Calculations on Ni in an interstitial position (Ni(i)) in B3 aluminum phosphide (uncharged) with r²SCAN (remark: rough, as an atom is too loosely held to be harmonic) yield a direction-independent on-site spring constant k of nickel of 1.2 eV/Å².